Calculations on tetragonal Ba$_4$Nb$_7$O$_{15}$ (P4/mmm) with r²SCAN yield a density of 6.79 g/cm³, an energy above competing phases of 4 meV/atom, a cohesive energy of 6.61 eV/atom and a states at Fermi level of 0.19 per eV per atom.

Calculations on orthorhombic Zr$_2$TiGeO$_8$ (Cmm2) with r²SCAN yield a density of 5.27 g/cm³, an energy above competing phases of 104 meV/atom and a cohesive energy of 6.62 eV/atom.

With r²SCAN, we obtain for orthorhombic MnAlSi (Fdd2) a density of 4.93 g/cm³, an energy above competing phases of 61 meV/atom and a cohesive energy of 4.09 eV/atom.

As measured, K3B6O10Cl (R3m) has a density of 2.428 g/cm³ (calculated from X-ray cell, X-ray diffraction). With r²SCAN, we obtain for rhombohedral K$_3$B$_6$O$_{10}$Cl (R3m) a density of 2.42 g/cm³, an energy above competing phases of -13 meV/atom and a cohesive energy of 6.03 eV/atom.

With r²SCAN, we obtain for Mg3Au2Sn3 (Imm2) a density of 7.26 g/cm³, an energy above competing phases of 106 meV/atom, a cohesive energy of 3.02 eV/atom and a states at Fermi level of 0.41 per eV per atom.

With r²SCAN+rVV10, we obtain for tetragonal LaIrPtSi$_2$ (I-4m2) a density of 11.07 g/cm³, a cohesive energy of 6.58 eV/atom and a states at Fermi level of 0.52 per eV per atom.

With r²SCAN, we obtain for HoPd5Ge3 (Amm2, No. 38) a density of 10.29 g/cm³, an energy above competing phases of 70 meV/atom and a states at Fermi level of 0.45 per eV per atom.

Calculations on BaLaOs2N4 (I4/mmm) with r²SCAN yield a density of 9.73 g/cm³, a cohesive energy of 5.82 eV/atom and a states at Fermi level of 0.269 per eV per atom.

With r²SCAN+rVV10, we obtain for Zr5NiBi3 (P63/mcm) a density of 9.77 g/cm³, an energy above competing phases of -49 meV/atom, a cohesive energy of 5.26 eV/atom and a states at Fermi level of 0.69 per eV per atom.

Experimentally, InBr (orthorhombic, Cmcm) has a density of 4.96 g/cm³. Calculations on cubic InBr (Pm-3m) with r²SCAN+rVV10 yield a density of 5.35 g/cm³, an energy above competing phases of 47 meV/atom and a cohesive energy of 2.76 eV/atom.

With r²SCAN+D4, we obtain for monoclinic Zn$_2$(CN$_2$)Cl$_2$ (C2/m) a density of 3.28 g/cm³ and an energy above competing phases of 35 meV/atom.

With r²SCAN, we obtain for orthorhombic LaAsS (Pnma) a density of 5.67 g/cm³, an energy above competing phases of -90 meV/atom, a cohesive energy of 5.15 eV/atom and a states at Fermi level of 0.00 per eV per atom.